DFT results

According to r²SCAN+D3(BJ), SnZrO$_4$ (No. 88) (remark: doubtful: the cell and its end members may not have kept one structure) has a ZrO$_2$–SnO$_2$ mixing energy (P42/nmc endmembers as reference) of -19.22 meV/atom.